Computed values

BaKO6WY(100) in F-43m, cubic by r2SCAN → E_surf 1.11 J/m^2
(C2H6)(CH4)(HCl)2(PCl2F) in P1, (112) surface by r2SCAN+rVV10 → E_surf 0.09 J/m^2
HgIn2Te4(01-12) in R3, rhombohedral by r2SCAN (remark: may be polar) → E_surf 0.32 J/m^2
Ca5Zr2Sb4 in P-4m2, (001) surface by r2SCAN → E_surf 0.50 J/m^2
Ca2O7V2(102) in P-1, triclinic by r2SCAN → E_surf 0.62 J/m^2
CaGa3Ni(111) in Pm-3m, cubic, spin-paired calculation by r2SCAN (remark: perhaps lowered by a distortion) → E_surf 0.63 J/m^2
Cu3Se4(01-12) in R-3m, rhombohedral by r2SCAN+rVV10 → E_surf 0.40 J/m^2
CdS2Zn(110) in I-42d, tetragonal by r2SCAN+rVV10 → E_surf 0.63 J/m^2
CuAlS2 in Pna21, (120) surface by r2SCAN → E_surf 0.63 J/m^2
Hf4S3Se(10-11) in P-6m2, hexagonal by r2SCAN → E_surf 1.57 J/m^2
Fe2SSe3(21-1) in P2_1, monoclinic, spin-paired calculation by r2SCAN+rVV10 → E_surf 1.08 J/m^2
Ac2Ge2O7(103) in P2_1/c, monoclinic by r2SCAN → E_surf 0.90 J/m^2
Mg5Sb12Sn6Zn(100) in P1, triclinic by r2SCAN (remark: may be polar) → E_surf 0.58 J/m^2
AgMg2Rh(111) in Fm-3m, cubic by PBEsol → E_surf 1.30 J/m^2
Pt4S3Se(110) in P-42m, tetragonal by r2SCAN → E_surf 1.18 J/m^2
AlAsSeZn(11-20) in R3m, rhombohedral by r2SCAN+rVV10 → E_surf 0.77 J/m^2
CdAl2O4 in R-3, (11-20) surface by r2SCAN → E_surf 1.16 J/m^2
S8SrTiTl5V(30-2) in P2_1, monoclinic by r2SCAN+rVV10 (remark: perhaps lowered by a distortion) → E_surf 0.36 J/m^2
Co3CuNi3Si14(3-1-21) in R3, rhombohedral, spin-paired calculation by r2SCAN → E_surf 1.31 J/m^2
D022 Al3Ti(110) in I4/mmm, tetragonal by r2SCAN → E_surf 1.88 J/m^2
AlGe4InNa2(111) in Cc, monoclinic by r2SCAN+rVV10 (remark: may be polar) → E_surf 0.79 J/m^2
As4PdSe8Tl2(01-1) in P-1, triclinic by r2SCAN+rVV10 → E_surf 0.31 J/m^2
RuOs3 in P63/mmc, (0001) surface by r2SCAN → E_surf 3.07 J/m^2
Bi7Mo4O24Y(011) in P1, triclinic by r2SCAN → E_surf 0.58 J/m^2